Calculated properties

DFT-r2SCAN gives a neutral O interstitial defect in orthorhombic CCr₄N₃Nb₄ (space group Amm2) (24-atom host supercell) a maximum displacement of a host atom from its unrelaxed position of 0.438 Å.
DFT-PBEsol gives monoclinic O₅Sr₂Y₂ (space group C2/m) a ΔE_f of -3.26 eV per atom.
MS1 predicts that a neutral In vacancy (site 2 of 5) in In5GaP5Sb (space group Pmm2) (24-atom cell, from the pure elements) (remark: doubtful: it includes the strain energy of another functional's geometry) has an energy of formation of 2.32 eV.
DFT-HSE06 predicts that trigonal SSeTe₂W₂ (space group P3m1) has a calculated width of the largest electronic gap close to E_F of 0.940 eV and a calculated energy gap between occupied and unoccupied states of 0.940 eV.
SCAN predicts that δ-Al₃Ni₂ has a DOS within ~0.4 eV of E_F of 0.275 states/eV per atom.
DFT-PBEsol gives a Rh substitutional on Co in orthorhombic CoCuGaO₄ (space group Imma) (on 1 of 4 sublattice sites) (remark: not the ground state) a DOS within ~0.4 eV of E_F of 0.602 states/eV per atom, a near-E_F spin polarization of -19.61 %, a M_tot per cell of 11.76 Bohr magnetons and a maximum site-projected spin moment of 2.576 Bohr magnetons.
DFT-HSE06 gives the (010) monoclinic Mg₂S₃TeZn₂ surface (space group Cm) (slab thickness = 4.0 Å) a γ_surf of 0.30 J m⁻².
DFT-PBEsol gives the (112̄0) trigonal Co₂NiPd₃ surface (space group P3m1) (slab thickness = 5.3 Å) an electron work function of 4.86 eV.
DFT-r2SCAN gives an Ag substitutional on Sn in orthorhombic O₇Sn₂Sr₃ (space group Cmcm) (on 1 of 8 sublattice sites) a M_tot per cell of 1 Bohr magnetons and a maximum site-projected spin moment of 0.349 Bohr magnetons.
DFT-r2SCAN predicts that a neutral Ir vacancy in Sr2CaIr (space group Pnma) (32-atom cell) has an average outward breathing displacement of the defect's nearest neighbours of 0.140 Å and a maximum displacement of a host atom from its unrelaxed position of 0.216 Å.
PBEsol+DMFT gives Fe2Co5Ge (space group Pbam) a largest lasting magnetic moment of any d shell in the paramagnetic regime of 2.081 Bohr magnetons and a max. instantaneous d moment of 2.485 Bohr magnetons.
DFT-HSE06 gives a Fe substitutional on Ge in lithium niobate-type zinc metagermanate (on 1 of 8 sublattice sites) (remark: doubtful: the run may have ended in a false, metastable or unconverged electronic or spin state) a calculated width of the largest electronic gap close to E_F of 2.235 eV, a calculated energy gap between occupied and unoccupied states of 2.235 eV, a M_tot per cell of 2 Bohr magnetons and a maximum site-projected spin moment of 2.182 Bohr magnetons.
DFT-PBEsol gives YIn5O9 (space group Cm) (remark: doubtful: the cell and its end members may not have kept one structure) an Y₂O₃–In₂O₃ mixing energy (C2/m endmembers as reference) of -0.069 meV per atom.
DFT-PBEsol gives Si substituting for Al in InAlO2 (space group R-3m) (1 in 7) (remark: doubtful) a substitutional energy of 1.09 eV.
DFT-PBEsol predicts that the (100) surface of Ag2InGaSe2Te2 (space group C2) (6.2 Å film) (remark: doubtful: the cells may differ in a second way, such as a distortion that only some of them made, so their differences needn't come from the stated change) has an ionization energy of 5.15 eV.
N12-SX gives the (010) monoclinic Mg₃SSe₂ surface (space group Cc) (slab thickness = 18.6 Å) a calculated E_g of 4.04 eV.
DFT-r2SCAN predicts that tetragonal BaCu₄FeLa₄O₁₃ (space group P4/m) has a cell parameter a of 8.590 Å and a c-axis lattice parameter of 3.914 Å.
DFT-HSE06 predicts that a Bi substitutional on Sb (next to 2 Sb and 4 Sn) in orthorhombic Sb₃Sn (space group Pmm2) (on 1 of 24 sublattice sites) (remark: doubtful: it includes the strain energy of another functional's geometry) has a substitutional energy of -0.02 eV.
DFT-PBEsol predicts that the (001) surface of CaIn2Ir4Sn4 (space group I-42m) (4.8 Å film) has a DOS within ~0.2 eV of E_F of 0.972 states/eV per atom.
DFT-r2SCAN gives CaNi2Ga (space group P63/mmc) a cell parameter a of 4.099 Å, a c-axis lattice parameter of 9.767 Å, a mass density of 5.310 g/cm³, a ⟨d_NN⟩ of 2.483 Å and a minimum interatomic distance of 2.388 Å.
vdW-DF-C09 gives a P substitutional on Te (next to 1 Al) in monoclinic AlLaTe₂ (space group Pm) (on 1 of 12 sublattice sites) (remark: doubtful: it includes the strain energy of another functional's geometry) a substitutional energy of 0.70 eV.
DFT-HSE06 predicts that a Sn substitutional on Ge (site 1 of 2) in tetragonal Ge₃Si₅ (space group I4̄2m) (on 1 of 24 sublattice sites) has a calculated width of the largest electronic gap close to E_F of 1.124 eV and a calculated energy gap between occupied and unoccupied states of 1.124 eV.
N12 predicts that MgZnHg4Se6 (space group Cm) has a ΔE_f of -0.38 eV per atom.
DFT-r2SCAN gives a neutral Na vacancy in RbNaPtAs2 (space group C2/c) (30-atom cell, from the pure elements) an energy of formation of 1.38 eV.